Relaxed structures from a DFT study of these cases:
- a Ga dangling bond (backed by three N) with added F near the interface of Si3N4 on GaN(1-100)
- a Ga dangling bond (backed by three N) near the interface of Si3N4 on GaN(1-100)

They can include metastable forms and reference structures, such as a clean host or a free molecule. Learned potentials proposed many of the starting structures, and made any amorphous part.

A periodic cell (FGa80H18N150Si50, net moment 1 μB), relaxed in r2SCAN:
299
Lattice="12.7344 0 0 0 10.3688 0 -0.7444 -0.0573 24.4299" pbc="T T T"
Ga 4.682 2.42 0.452
Ga 10.943 2.441 0.531
Ga 7.787 2.587 0.451
N 4.558 4.465 0.518
N 1.422 9.606 0.611
Ga 1.464 2.528 0.665
N 10.823 4.455 0.741
N 1.288 4.574 0.688
N 7.69 4.602 0.696
N 10.842 9.69 0.69
Ga 1.274 7.687 0.913
Ga 4.555 7.747 0.931
Ga 10.832 7.726 0.935
N 4.737 9.688 0.852
Ga 7.712 7.711 0.97
N 7.77 9.648 0.978
N 9.337 1.945 1.531
N 12.542 1.918 1.55
Ga 12.539 10.335 1.524
N 3.096 1.927 1.592
N 6.256 1.984 1.567
Ga 2.954 5.13 1.567
Ga 3.032 10.339 1.641
Ga 9.354 0.008 1.739
Ga 6.102 5.12 1.688
Ga 9.276 5.13 1.743
Ga 12.436 5.14 1.687
N 2.913 7.083 1.741
Ga 6.222 0.049 1.797
N 6.102 7.056 1.835
N 12.411 7.1 1.841
N 9.28 7.069 1.876
Ga 9.337 2.548 3.437
Ga 12.526 2.534 3.439
Ga 3.02 2.552 3.447
Ga 6.185 2.562 3.446
N 2.977 4.506 3.414
N 12.524 9.716 3.417
N 6.129 4.499 3.506
N 9.303 4.486 3.545
N 12.482 4.485 3.49
N 2.981 9.695 3.468
N 9.354 9.702 3.548
Ga 2.94 7.735 3.561
Ga 6.127 7.739 3.621
Ga 9.311 7.74 3.65
Ga 12.473 7.762 3.615
N 6.171 9.7 3.582
N 1.401 1.92 4.358
N 4.605 1.917 4.387
N 7.762 1.92 4.404
N 10.926 1.915 4.37
Ga 4.528 5.136 4.429
Ga 1.37 5.158 4.354
Ga 1.377 10.341 4.386
Ga 4.557 10.338 4.44
Ga 10.961 10.337 4.422
Ga 7.715 5.141 4.462
Ga 10.915 5.125 4.461
N 1.351 7.113 4.453
N 4.521 7.089 4.485
N 7.711 7.091 4.526
N 10.902 7.08 4.525
Ga 7.764 10.341 4.47
Ga 4.591 2.541 6.245
Ga 10.923 2.527 6.243
N 1.381 4.558 6.15
N 1.376 9.67 6.223
Ga 1.392 2.553 6.259
Ga 7.752 2.555 6.264
N 4.554 4.499 6.268
N 7.723 4.501 6.29
N 10.91 4.483 6.293
Ga 1.363 7.714 6.292
Ga 4.542 7.724 6.312
Ga 7.721 7.733 6.34
Ga 10.905 7.713 6.338
N 4.565 9.668 6.258
N 7.754 9.686 6.284
N 10.937 9.661 6.251
N 3.052 1.85 7.138
N 12.467 1.84 7.141
N 6.175 1.925 7.208
N 9.333 1.909 7.194
Ga -0.204 5.111 7.198
Ga 2.955 5.127 7.208
Ga 6.133 5.139 7.22
Ga 9.316 5.122 7.223
N 2.951 7.09 7.219
N 6.129 7.093 7.246
N 9.303 7.076 7.248
N 12.507 7.076 7.217
Ga -0.204 10.296 7.175
Ga 2.965 10.307 7.161
Ga 6.15 10.341 7.158
Ga 9.357 10.327 7.163
F 1.394 3.31 8.118
Ga -0.171 2.54 9.027
Ga 9.353 2.543 9.044
Ga 2.974 2.576 9.017
Ga -0.245 7.701 9.039
Ga 2.954 7.728 9.04
N -0.181 9.655 9.03
N 2.963 9.681 9.011
N 6.156 9.719 8.979
N 9.347 9.677 8.984
Ga 6.161 2.58 9.059
N 6.16 4.522 9.065
N 9.278 4.489 9.07
N 12.429 4.546 9.089
N 3.075 4.583 9.111
Ga 9.282 7.728 9.065
Ga 6.133 7.767 9.063
Ga 4.557 0.025 9.858
Ga 7.762 -0.021 9.857
Ga 1.38 5.109 9.941
Ga 10.948 10.288 9.897
N 7.765 1.934 10.005
N 10.946 1.867 9.977
N 4.567 1.976 10.016
Ga 7.71 5.141 10.03
Ga 10.867 5.119 9.97
Ga 4.615 5.191 10.033
N 1.35 7.08 9.953
N 4.554 7.14 9.992
N 7.694 7.095 10.036
N 10.866 7.069 9.955
Ga 1.403 10.297 9.998
N 1.431 1.841 10.072
N 7.765 9.669 11.642
N 4.613 9.774 11.646
Ga 1.296 7.722 11.744
N 10.948 9.596 11.705
Ga 1.462 2.512 11.845
Ga 10.985 2.463 11.813
N 10.886 4.404 11.778
N 1.405 4.466 11.793
Ga 10.827 7.659 11.756
Ga 4.48 7.819 11.771
Ga 7.793 2.591 11.85
Ga 4.564 2.663 11.861
N 7.656 4.542 11.91
N 4.624 4.612 11.906
Ga 7.638 7.738 11.866
N 1.435 9.667 11.879
Ga 6.222 0.049 12.507
Ga 9.36 10.17 12.585
N 6.175 1.958 12.662
Ga -0.234 4.967 12.702
N -0.324 6.975 12.651
N 2.856 7.102 12.716
Ga -0.215 10.268 12.747
N 9.382 1.735 12.806
N -0.102 1.866 12.774
Ga 9.324 4.936 12.79
Ga 2.945 5.159 12.76
N 9.265 6.931 12.786
Ga 3.135 10.33 12.766
N 6.002 7.354 12.937
N 3.045 1.918 12.998
Ga 6.121 5.27 13.045
H 6.167 2.147 13.666
H 11.986 9.927 14.142
Si 2.675 7.987 14.234
N 3.872 9.16 14.162
N 8.902 9.187 14.207
Si -0.313 7.504 14.286
Si 5.465 8.491 14.331
N 6.444 9.895 14.325
N 9.279 3.878 14.388
N -0.3 4.07 14.36
N 3.163 4.348 14.423
Si 9.242 7.486 14.444
Si 9.591 2.196 14.516
Si -0.101 2.404 14.47
Si 2.915 2.658 14.648
N 1.067 8.475 14.627
N 6.027 4.982 15.001
N 10.845 7.755 14.954
N 11.17 1.804 15.149
Si 7.867 10.076 15.254
N 1.401 2.157 15.402
N 0.165 6.364 15.443
Si 4.474 4.413 15.526
N 8.417 6.32 15.509
H 11.19 0.901 15.609
N 8.602 1.226 15.655
N 2.847 7.118 15.686
N 4.282 2.643 15.802
N 5.573 7.561 15.759
Si 9.169 4.667 15.875
Si -0.385 4.851 15.851
Si 6.746 6.282 16.049
H 10.905 7.779 15.97
Si 1.251 7.454 16.096
H 7.307 3.51 16.492
N 10.758 4.858 16.517
N 7.683 9.068 16.586
Si 4.173 7.106 16.689
H 6.728 8.733 16.685
N 2.229 0.112 16.89
N 8.239 3.555 16.903
N 4.261 5.366 16.986
Si 1.62 1.761 17.14
H 1.589 4.873 17.086
N 0.638 4.54 17.222
Si 8.656 1.893 17.34
Si 4.425 2.239 17.469
N 0.796 8.028 17.577
H 9.898 9.776 17.61
N 6.615 6.246 17.897
Si 1.042 9.728 17.854
N 12.046 9.959 17.938
N 4.789 0.595 18.016
Si 8.527 9.476 17.995
N 2.852 2.524 18.136
Si 10.854 5.367 18.121
N 3.837 8.099 18.068
Si 3.431 9.844 18.095
N 5.625 3.287 18.231
N 7.741 0.679 18.334
N 0.237 2.021 18.265
N 10.111 2.131 18.288
Si 5.367 5.086 18.254
N 10.891 7.063 18.294
Si 12.085 8.22 18.482
Si 11.511 1.059 18.717
Si 0.375 3.727 18.716
H 2.331 6.204 18.859
Si 6.197 0.275 19.038
N 9.33 5.148 18.978
N 8.448 8.077 18.978
N 11.581 4.252 19.232
N 2.092 9.858 19.235
Si 6.845 7.5 19.29
Si 9.975 3.542 19.424
Si 9.536 6.852 19.403
Si 3.417 7.007 19.413
N 6.03 9.002 19.413
N 4.763 5.862 19.704
Si 5.801 2.775 19.905
Si 2.761 2.896 19.86
N 1.575 4.183 19.904
H 7.521 4.35 19.882
N -0.141 8.366 20.084
H 5.337 8.935 20.157
N 11.041 0.449 20.358
N 6.002 1.176 20.508
N 4.319 3.279 20.491
Si 1.49 8.943 20.524
N 6.972 3.835 20.575
N 2.829 7.845 20.811
N 9.463 2.843 20.935
N 2.129 1.823 21.008
H 12.074 3.382 20.976
N 9.991 6.897 21.012
N 6.881 7.215 21.011
Si 4.773 4.807 21.113
H 10.703 6.191 21.222
Si 11.872 9.504 21.174
H 7.014 6.257 21.299
H 2.813 1.196 21.414
N -0.625 2.526 21.515
Si 1.741 4.992 21.461
Si 10.626 1.71 21.553
N 0.693 9.795 21.804
Si 8.029 3.238 21.877
N 3.343 5.213 21.874
Si 0.958 2.326 22.149
Si 5.885 1.011 22.3
N 1.155 6.404 22.348
Si 9.783 7.83 22.395
Si 6.936 8.266 22.449
H 11.551 3.901 22.481
Si 2.619 7.459 22.505
N 10.982 9.058 22.54
N 1.197 3.929 22.649
N 8.513 9.036 22.636
N 5.578 4.85 22.678
N 5.737 9.585 22.663
N 8.441 4.612 22.847
N 11.441 4.852 22.846
N 7.12 2.104 22.897
N 2.683 9.188 23.102
N 10.144 1.324 23.188
N 4.424 1.257 23.294
Si 0.319 5.208 23.425
Si 4.07 5.292 23.429
Si 9.834 10.025 23.389
Si 1.21 10.085 23.386
Si 6.988 5.333 23.526
Si 4.181 9.922 23.531
N 1.016 1.395 23.558
Si 9.944 5.159 23.578
N 9.888 6.821 23.734
N 3.747 6.927 23.674
N 6.891 7.031 23.651
H 0.005 6.793 24.093
H 6.971 9.853 24.424

A periodic cell (FGa80H18N150Si50, net moment 1 μB), relaxed in r2SCAN:
299
Lattice="12.7344 0 0 0 10.3688 0 -0.7444 -0.0573 24.4299" pbc="T T T"
Ga 4.682 2.421 0.452
Ga 10.943 2.443 0.532
Ga 7.786 2.591 0.455
N 4.557 4.465 0.519
N 1.422 9.604 0.61
Ga 1.464 2.527 0.665
N 10.823 4.457 0.743
N 1.288 4.571 0.69
N 7.69 4.604 0.694
N 10.84 9.691 0.689
Ga 1.274 7.685 0.915
Ga 4.552 7.747 0.931
Ga 10.834 7.726 0.935
N 4.737 9.688 0.851
Ga 7.712 7.716 0.958
N 7.769 9.654 0.971
N 9.338 1.95 1.538
Ga 12.538 10.33 1.524
N 3.096 1.923 1.592
N 12.541 1.915 1.55
N 6.253 1.989 1.574
Ga 2.951 5.13 1.571
Ga 3.032 10.334 1.641
Ga 9.353 0.014 1.735
Ga 6.102 5.123 1.686
Ga 9.275 5.134 1.741
Ga 12.438 5.14 1.691
N 2.912 7.082 1.744
Ga 6.222 0.054 1.792
N 6.106 7.059 1.823
N 12.413 7.099 1.844
N 9.277 7.073 1.865
Ga 12.523 2.536 3.434
Ga 3.021 2.554 3.442
Ga 9.339 2.557 3.446
N 2.979 4.505 3.418
N 12.521 9.706 3.416
Ga 6.181 2.571 3.455
N 6.129 4.507 3.505
N 9.302 4.494 3.543
N 12.479 4.484 3.494
N 2.982 9.685 3.467
N 9.352 9.713 3.544
Ga 2.937 7.721 3.572
Ga 6.133 7.748 3.605
Ga 9.305 7.75 3.634
Ga 12.477 7.747 3.625
N 6.171 9.711 3.578
N 1.4 1.9 4.343
N 4.593 1.93 4.403
N 7.761 1.93 4.41
N 10.935 1.926 4.385
Ga 1.371 5.115 4.383
Ga 4.533 5.149 4.43
Ga 1.377 10.327 4.374
Ga 4.556 10.353 4.431
Ga 10.96 10.351 4.413
Ga 10.91 5.137 4.463
Ga 7.715 5.152 4.46
N 1.352 7.081 4.476
N 4.537 7.102 4.471
N 7.71 7.103 4.519
N 10.886 7.093 4.511
Ga 7.763 10.351 4.469
Ga 1.389 2.524 6.215
N 1.383 4.435 6.168
N 1.376 9.689 6.221
N 10.933 9.717 6.247
Ga 10.943 2.547 6.259
Ga 4.567 2.563 6.262
Ga 7.75 2.567 6.268
N 4.558 4.509 6.265
N 7.723 4.509 6.287
N 10.906 4.492 6.29
Ga 1.364 7.718 6.312
Ga 7.721 7.743 6.335
Ga 4.583 7.777 6.286
Ga 10.864 7.764 6.313
N 4.567 9.727 6.255
N 7.754 9.699 6.282
Ga 6.155 -0.012 7.162
N -0.199 1.889 7.184
N 2.978 1.905 7.184
N 6.161 1.937 7.212
N 9.343 1.921 7.197
Ga -0.198 5.127 7.199
Ga 2.952 5.148 7.209
Ga 6.133 5.149 7.215
Ga 9.317 5.131 7.217
N 6.142 7.103 7.237
N 9.291 7.084 7.239
N 12.418 7.149 7.169
N 3.042 7.167 7.168
Ga -0.197 10.307 7.179
Ga 2.955 10.322 7.168
Ga 9.351 10.341 7.167
F 1.371 5.878 8.116
Ga -0.203 2.498 9.048
Ga 2.997 2.546 9.036
Ga 9.346 2.54 9.048
Ga -0.229 7.703 9.028
Ga 2.937 7.73 9.028
N -0.182 9.671 9.03
N 2.964 9.697 9.013
N 6.156 9.704 8.977
N 9.347 9.661 8.98
Ga 6.162 2.578 9.063
N 12.451 4.405 9.075
N 3.058 4.453 9.102
N 6.159 4.518 9.06
N 9.279 4.485 9.065
Ga 6.124 7.747 9.059
Ga 9.291 7.707 9.061
Ga 4.567 0.004 9.866
Ga 1.378 5.124 9.933
Ga 10.897 5.068 9.95
N 10.885 7.029 9.942
Ga 7.762 10.332 9.856
Ga 10.938 10.267 9.902
N 10.931 1.841 9.984
N 1.42 1.883 9.998
N 7.762 1.922 10.005
N 4.575 1.95 10.024
Ga 4.59 5.143 10.018
Ga 7.71 5.136 10.029
N 1.345 7.149 10.05
N 4.535 7.102 9.98
N 7.694 7.087 10.034
Ga 1.402 10.303 9.993
N 7.767 9.659 11.64
Ga 10.836 7.634 11.746
N 10.951 9.576 11.705
N 4.613 9.752 11.651
Ga 1.46 2.531 11.82
Ga 10.98 2.459 11.815
N 10.891 4.399 11.775
N 1.405 4.474 11.796
Ga 1.293 7.77 11.8
Ga 4.473 7.794 11.763
Ga 7.793 2.582 11.851
Ga 4.566 2.659 11.865
N 7.655 4.532 11.908
N 4.619 4.606 11.905
Ga 7.638 7.728 11.864
N 1.44 9.719 11.89
Ga 6.224 0.036 12.503
Ga 9.363 10.158 12.582
N 6.175 1.946 12.662
Ga -0.231 4.975 12.704
N -0.328 6.979 12.673
N 2.861 7.11 12.74
Ga -0.22 10.279 12.75
N 9.382 1.725 12.804
N -0.098 1.876 12.758
Ga 9.325 4.93 12.783
Ga 2.94 5.167 12.763
N 9.267 6.923 12.785
Ga 3.143 10.336 12.774
N 6 7.347 12.934
N 3.041 1.926 12.984
Ga 6.119 5.266 13.042
H 6.168 2.134 13.666
H 11.986 9.934 14.144
N 3.874 9.173 14.178
N 8.902 9.18 14.204
Si -0.32 7.506 14.305
Si 2.68 7.995 14.252
Si 5.464 8.489 14.331
N 6.449 9.888 14.323
N 9.282 3.873 14.383
N -0.296 4.074 14.36
N 3.162 4.351 14.425
Si 9.242 7.479 14.443
Si 9.593 2.191 14.513
Si -0.096 2.409 14.461
Si 2.914 2.662 14.642
N 1.065 8.477 14.637
N 6.026 4.978 14.999
N 10.838 7.757 14.969
N 11.177 1.803 15.138
Si 7.871 10.071 15.251
N 1.403 2.154 15.396
Si 4.474 4.413 15.525
N 8.416 6.313 15.507
N 0.163 6.365 15.457
H 11.2 0.901 15.6
N 8.608 1.22 15.653
N 2.848 7.122 15.698
N 4.28 2.642 15.799
N 5.574 7.558 15.758
Si 9.17 4.662 15.871
Si -0.384 4.849 15.853
Si 6.746 6.277 16.046
H 10.889 7.77 15.986
Si 1.251 7.454 16.106
H 7.307 3.506 16.488
N 10.757 4.854 16.516
N 7.687 9.064 16.584
Si 4.177 7.105 16.695
H 6.733 8.727 16.683
N 2.227 0.112 16.892
N 8.239 3.551 16.899
N 4.262 5.365 16.987
Si 1.619 1.761 17.137
H 1.59 4.871 17.088
N 0.64 4.533 17.222
Si 8.658 1.89 17.337
Si 4.425 2.238 17.467
N 0.799 8.028 17.587
H 9.9 9.776 17.61
N 6.614 6.245 17.896
Si 1.041 9.73 17.858
N 12.045 9.957 17.939
N 4.789 0.595 18.016
Si 8.528 9.475 17.994
N 2.851 2.524 18.134
Si 10.852 5.365 18.119
N 3.841 8.099 18.073
Si 3.431 9.844 18.097
N 5.625 3.286 18.229
N 7.741 0.678 18.331
N 0.237 2.018 18.264
N 10.111 2.129 18.287
Si 5.368 5.084 18.254
N 10.892 7.06 18.294
Si 12.085 8.219 18.484
Si 11.51 1.057 18.717
Si 0.374 3.724 18.717
H 2.332 6.203 18.858
Si 6.199 0.274 19.037
N 9.329 5.146 18.977
N 8.45 8.075 18.977
N 11.58 4.25 19.231
N 2.093 9.859 19.239
Si 6.848 7.5 19.286
Si 9.974 3.54 19.423
Si 9.537 6.85 19.403
Si 3.417 7.005 19.415
N 6.034 9.002 19.411
N 4.763 5.858 19.705
Si 5.802 2.773 19.903
Si 2.761 2.895 19.858
N 1.574 4.182 19.904
H 7.52 4.351 19.884
N -0.142 8.365 20.087
H 5.338 8.933 20.151
N 11.039 0.448 20.359
N 6.005 1.175 20.507
N 4.319 3.276 20.49
Si 1.489 8.942 20.525
N 6.971 3.835 20.575
N 2.827 7.843 20.812
N 9.462 2.841 20.934
N 2.128 1.823 21.008
H 12.072 3.384 20.979
N 9.992 6.896 21.012
N 6.881 7.214 21.006
Si 4.773 4.804 21.114
H 10.703 6.189 21.222
Si 11.872 9.504 21.175
H 7.01 6.256 21.295
H 2.809 1.192 21.41
N -0.626 2.526 21.514
Si 1.74 4.99 21.461
Si 10.625 1.71 21.553
N 0.693 9.795 21.804
Si 8.028 3.237 21.878
N 3.342 5.207 21.875
Si 0.957 2.326 22.149
Si 5.885 1.011 22.3
N 1.154 6.402 22.349
Si 9.784 7.83 22.394
Si 6.936 8.266 22.443
H 11.55 3.899 22.484
Si 2.616 7.459 22.506
N 10.983 9.058 22.541
N 8.513 9.035 22.633
N 1.196 3.928 22.65
N 5.577 4.849 22.678
N 5.737 9.585 22.66
N 8.442 4.612 22.847
N 11.441 4.85 22.848
N 7.12 2.103 22.899
N 2.682 9.188 23.102
N 10.143 1.324 23.188
N 4.426 1.257 23.296
Si 0.319 5.207 23.428
Si 4.068 5.291 23.43
Si 9.833 10.025 23.388
Si 1.209 10.085 23.386
Si 6.988 5.333 23.524
Si 4.181 9.922 23.53
N 1.015 1.394 23.559
Si 9.944 5.159 23.579
N 6.892 7.03 23.643
N 9.89 6.821 23.734
N 3.743 6.926 23.674
H 0.006 6.789 24.096
H 6.97 9.86 24.417

A periodic cell (FGa80H18N150Si50, net moment 1 μB), relaxed in r2SCAN:
299
Lattice="12.7344 0 0 0 10.3688 0 -0.7444 -0.0573 24.4299" pbc="T T T"
Ga 4.68 2.431 0.452
Ga 10.936 2.451 0.526
Ga 7.784 2.599 0.452
N 4.552 4.474 0.538
N 1.417 9.61 0.617
Ga 1.462 2.536 0.664
N 1.288 4.579 0.708
N 7.689 4.612 0.703
N 10.834 9.696 0.686
N 10.822 4.465 0.755
Ga 1.272 7.69 0.919
Ga 10.826 7.732 0.924
Ga 4.55 7.753 0.936
N 4.734 9.695 0.857
Ga 7.715 7.722 0.953
N 7.772 9.66 0.969
N 9.336 1.955 1.544
Ga 12.528 10.345 1.508
N 3.092 1.937 1.601
N 12.534 1.929 1.551
N 6.254 2 1.574
Ga 2.946 5.136 1.598
Ga 3.028 10.345 1.636
Ga 9.353 0.018 1.737
Ga 6.1 5.133 1.694
Ga 9.273 5.142 1.745
Ga 12.437 5.148 1.704
Ga 6.226 0.066 1.783
N 2.91 7.087 1.757
N 6.111 7.068 1.822
N 12.399 7.106 1.835
N 9.277 7.082 1.877
Ga 3.02 2.576 3.447
Ga 6.182 2.584 3.449
Ga 9.336 2.561 3.446
Ga 12.513 2.553 3.429
N 12.501 9.73 3.403
N 2.965 4.527 3.467
N 6.122 4.519 3.517
N 12.486 4.501 3.521
N 2.973 9.693 3.466
N 9.3 4.497 3.551
Ga 2.934 7.728 3.577
Ga 6.157 7.768 3.595
Ga 9.307 7.755 3.648
Ga 12.443 7.777 3.597
N 6.185 9.724 3.57
N 9.352 9.719 3.553
N 1.391 1.916 4.334
Ga 1.362 10.347 4.342
N 4.595 1.915 4.377
N 7.759 1.938 4.418
N 10.932 1.931 4.4
Ga 4.559 10.348 4.404
Ga 10.956 10.352 4.425
Ga 7.764 -0.01 4.473
Ga 10.904 5.142 4.465
Ga 1.365 5.155 4.451
Ga 4.53 5.174 4.476
Ga 7.711 5.154 4.465
N 1.293 7.144 4.455
N 7.717 7.103 4.529
N 10.889 7.096 4.534
N 4.577 7.156 4.468
F 2.939 6.086 5.918
Ga 1.319 2.435 6.212
Ga 4.632 2.453 6.24
N 1.335 9.78 6.206
Ga 7.758 2.57 6.274
Ga 10.919 2.555 6.264
N 1.266 4.347 6.255
N 4.651 4.367 6.273
N 7.73 4.515 6.299
N 10.893 4.503 6.304
Ga 7.718 7.734 6.343
Ga 10.901 7.724 6.345
Ga 1.32 7.818 6.271
Ga 4.575 7.83 6.287
N 7.76 9.687 6.285
N 10.938 9.68 6.263
N 4.577 9.787 6.25
Ga 2.957 4.683 7.137
N 2.97 1.936 7.187
N 6.198 1.912 7.24
N 9.342 1.914 7.206
N 12.489 1.886 7.218
Ga 6.14 5.136 7.23
Ga 9.307 5.138 7.236
Ga 12.505 5.109 7.203
N -0.211 7.076 7.221
N 6.105 7.101 7.246
Ga 2.947 10.324 7.179
Ga 6.179 10.348 7.179
Ga 9.351 10.329 7.178
Ga 12.504 10.323 7.203
N 9.302 7.089 7.258
N 2.943 7.713 7.325
N -0.221 4.486 9.048
N 2.978 4.527 9.042
Ga -0.241 7.715 9.047
N -0.187 9.668 9.038
N 6.15 9.713 8.989
N 9.341 9.677 8.993
Ga -0.209 2.536 9.059
Ga 2.977 2.536 9.062
Ga 9.341 2.546 9.059
Ga 6.172 2.595 9.077
N 6.148 4.537 9.077
N 9.289 4.494 9.076
Ga 9.282 7.723 9.085
Ga 6.126 7.76 9.079
N 2.956 9.779 9.063
Ga 2.948 7.818 9.194
Ga 4.587 0.049 9.894
Ga 7.756 -0.022 9.885
N 10.889 7.045 9.946
Ga 10.929 10.284 9.921
N 1.4 1.918 10.01
N 7.76 1.941 10.015
N 10.941 1.87 9.985
N 4.564 2.002 10.027
Ga 1.368 5.132 9.963
Ga 10.902 5.093 9.962
Ga 4.578 5.175 10.017
N 1.341 7.09 9.981
N 4.539 7.126 10.018
N 7.69 7.105 10.047
Ga 1.369 10.339 10.02
Ga 7.711 5.155 10.057
N 10.945 9.584 11.703
N 7.756 9.686 11.653
N 4.618 9.783 11.661
Ga 10.97 2.457 11.838
N 10.897 4.399 11.764
N 1.406 4.474 11.788
Ga 10.827 7.644 11.769
Ga 1.279 7.737 11.784
Ga 4.497 7.824 11.817
Ga 1.453 2.532 11.853
Ga 7.8 2.598 11.874
Ga 4.566 2.682 11.891
N 4.603 4.625 11.887
N 7.657 4.551 11.918
Ga 7.65 7.763 11.905
N 1.423 9.694 11.874
Ga 6.227 0.055 12.562
N -0.314 6.961 12.65
Ga 9.357 10.147 12.634
N 6.173 1.977 12.666
Ga -0.239 4.963 12.717
N 2.852 7.109 12.719
Ga 3.135 -0.029 12.779
N 9.381 1.736 12.803
N -0.1 1.851 12.763
Ga 9.331 4.963 12.8
Ga 2.939 5.175 12.774
N 9.269 6.945 12.778
Ga -0.238 10.248 12.772
N 3.031 1.933 12.986
N 6.008 7.374 12.957
Ga 6.122 5.304 13.055
H 6.167 2.154 13.673
Si 2.667 7.991 14.243
N 3.84 9.176 14.158
N 8.96 9.206 14.221
H 11.951 9.894 14.156
Si -0.304 7.424 14.315
N 9.296 3.887 14.381
N -0.311 4.045 14.356
N 3.162 4.353 14.423
Si 5.453 8.567 14.378
N 6.366 9.985 14.389
Si 9.579 2.197 14.522
Si -0.107 2.385 14.471
Si 9.275 7.55 14.456
N 1.052 8.456 14.623
Si 2.909 2.667 14.658
N 6.018 5.003 15
N 10.878 7.522 14.981
N 11.165 1.784 15.141
Si 7.874 10.052 15.199
N 1.399 2.149 15.403
N 0.288 6.288 15.427
Si 4.473 4.428 15.531
N 8.423 6.33 15.503
H 11.169 0.869 15.577
N 8.578 1.239 15.638
N 2.874 7.151 15.699
N 4.272 2.656 15.809
N 5.571 7.581 15.767
Si 9.178 4.69 15.865
Si -0.36 4.825 15.857
Si 6.762 6.315 16.045
H 10.931 7.303 15.97
Si 1.272 7.444 16.103
H 7.323 3.524 16.457
N 10.777 4.855 16.519
N 7.685 9.053 16.558
Si 4.19 7.118 16.703
H 6.708 8.82 16.706
N 2.227 0.111 16.897
N 8.246 3.57 16.89
N 4.259 5.374 16.993
Si 1.616 1.758 17.148
H 1.589 4.867 17.117
N 0.647 4.506 17.239
Si 8.646 1.894 17.308
Si 4.423 2.241 17.474
N 0.792 8.022 17.576
H 9.905 9.775 17.58
N 6.609 6.259 17.904
Si 1.037 9.724 17.854
N 12.042 9.953 17.94
N 4.784 0.599 18.028
Si 8.533 9.474 17.957
N 2.848 2.521 18.146
Si 10.861 5.35 18.127
N 3.84 8.101 18.088
Si 3.428 9.845 18.105
N 5.622 3.291 18.238
N 7.74 0.674 18.315
N 0.233 2.007 18.275
N 10.1 2.126 18.28
Si 5.368 5.092 18.257
N 10.899 7.045 18.299
Si 12.078 8.218 18.472
Si 11.498 1.053 18.709
Si 0.37 3.709 18.732
H 2.32 6.206 18.865
Si 6.208 0.278 19.033
N 9.33 5.14 18.976
N 8.46 8.084 18.968
N 11.576 4.234 19.246
N 2.084 9.854 19.24
Si 6.858 7.512 19.278
Si 9.963 3.529 19.415
Si 9.535 6.847 19.391
Si 3.412 7.002 19.42
N 6.04 9.008 19.411
N 4.749 5.849 19.712
Si 5.799 2.776 19.907
Si 2.76 2.889 19.868
N 1.57 4.174 19.921
H 7.512 4.359 19.892
N -0.151 8.366 20.081
H 5.324 8.932 20.13
N 11.037 0.454 20.36
N 6.015 1.179 20.51
N 4.316 3.267 20.506
Si 1.479 8.934 20.522
N 6.963 3.844 20.585
N 2.819 7.839 20.819
N 9.452 2.838 20.934
N 2.116 1.818 21.013
H 12.066 3.371 20.97
N 9.979 6.893 21.008
N 6.877 7.217 21
Si 4.77 4.8 21.121
H 10.691 6.187 21.217
Si 11.866 9.505 21.169
H 7.023 6.261 21.287
H 2.78 1.159 21.398
N -0.636 2.533 21.538
Si 1.74 4.984 21.472
Si 10.618 1.711 21.553
N 0.686 9.787 21.808
Si 8.025 3.238 21.879
N 3.341 5.207 21.887
Si 0.951 2.325 22.156
Si 5.883 1.014 22.298
N 1.151 6.397 22.359
Si 9.775 7.831 22.386
Si 6.928 8.268 22.436
H 11.553 3.9 22.486
Si 2.611 7.459 22.51
N 10.973 9.06 22.537
N 8.505 9.038 22.631
N 1.199 3.923 22.668
N 5.572 4.848 22.692
N 5.731 9.588 22.663
N 7.117 2.106 22.906
N 8.441 4.608 22.857
N 11.442 4.848 22.865
N 2.678 9.189 23.111
N 10.135 1.326 23.192
N 4.424 1.261 23.303
Si 0.32 5.205 23.437
Si 4.064 5.294 23.44
Si 9.823 10.027 23.381
Si 1.203 10.083 23.386
Si 6.986 5.336 23.527
Si 4.177 9.926 23.532
N 1.008 1.392 23.566
Si 9.943 5.162 23.583
N 6.891 7.034 23.641
N 9.879 6.825 23.73
N 3.737 6.929 23.683
H 0.014 6.802 24.098
H 6.979 9.864 24.414
